Simulation summary

Q: What does r2SCAN+rVV10 give for Tl$_{3}$SbTeSe$_{2}$ in P3$_{1}$?
A: The volume per atom is 31.8 A^3/atom.

Task: estimate the r2SCAN+D4 result for CuBr in P6$_{2}$22.
Answer: E$_{f}$ -0.24 eV per atom
Measurements on CuBr (F-43m) find a formation enthalpy of -104 kJ/mol (298 K).

Task: estimate the HSE result for TlBF4 in F-43m.
Answer: E$_{f}$ -2.72 eV per atom

Q: What does HSE give for GeF$_{4}$ in I$\bar{4}$3m?
A: The calculated direct gap E$_{g}$^dir is 8.32 eV.

Task: estimate the r2SCAN+U result for BeMnSiO$_{4}$ in Pc.
Answer: E$_{f}$ -2.76 eV per atom

Q: What does r2SCAN+rVV10 give for ZrIBr in R$\bar{3}$m?
A: The exfoliation energy (E$_{exf}$) is 17.1 meV/Å².

Q: What does HSE give for MnTe in P4/nmm?
A: The E$_{f}$ is -0.73 eV per atom.
Measurements on MnTe (P63/mmc) find a formation enthalpy of -26.2 kcal/mol (298 K, vaporisation measurements).

Q: What does diffusion Monte Carlo on cohesion (with LDA's fixed nodes, against r2SCAN) give for ScOCl in Pmmn?
A: The cohesive energy correction ΔE$_{coh}$ from diffusion quantum Monte Carlo is 0.03 eV per atom.